According to DFT-r2SCAN, an O atom (bonded to 1 In and 2 Ga at 1.86 to 2.20 Å) in amorphous phase of InGaZnO4 (3 K/ps quench) (defect-free, melt-quenched sample 7) (remark: such values missed their lab check; a learned potential made the glass) has a ¹⁷O C_Q of 5.74 MHz and an EFG asymmetry parameter η of 0.48.